Calculated properties

HSE06 run on In₂AlAs₂Sb (P3m1), ε_biaxial = -1.6%, strain plane (0001) in the ordered-cell basis finished: calculated E_LUMO − E_HOMO = 0.187 eV